DFT results

| crystal | space group | method | direct exciton binding energy including phonon screening [eV] | direct exciton radius including ionic screening [Å] |
|---|---|---|---|---|
| tetragonal Sn₂Ba₃O₇ | I4/mmm | Pollmann-Büttner model on r²SCAN+rVV10, with the ions' screening | 0.0525 | 9.3 |
| Mg4HgS5 | R3m | Pollmann-Büttner model on r²SCAN+rVV10, with the ions' screening | 0.0673 | 13.9 |
| portlandite calcium dihydroxide | - | Pollmann-Büttner model on r²SCAN+rVV10, with the ions' screening | 0.3439 | 4.1 |